First-principles data

| formula | symmetry | functional | energy of formation [eV per atom] | measured |
|---|---|---|---|---|
| HfO2 | Pbcn | HSE06 | -3.62 | HfO2 (monoclinic, P21/c): formation enthalpy = -1113 kJ/mol (298 K) |
| Lu₃Zr₃Ni₂ | Amm2 | r²SCAN | -0.18 | - |